First-principles data

LaCuF5 (C2/c)
functional: r2SCAN+U
avg. Bader charge (La): 2.39 e
avg. Bader charge (Cu): 1.47 e
avg. Bader charge (F): -0.77 e

orthorhombic FeLa2Si3 (Fmmm)
functional: r²SCAN
avg. Bader charge (La): 1.48 e
avg. Bader charge (Fe): -0.35 e
avg. Bader charge (Si): -0.87 e

orthorhombic In4Pt4Mg3 (Immm)
functional: r²SCAN
avg. Bader charge (Mg): 1.61 e
avg. Bader charge (Pt): -1.67 e
avg. Bader charge (In): 0.46 e

rhombohedral SnCdK2Cl6 (R3)
functional: r2SCAN+rVV10
avg. Bader charge (K): 0.88 e
avg. Bader charge (Cd): 1.22 e
avg. Bader charge (Sn): 1.36 e
avg. Bader charge (Cl): -0.72 e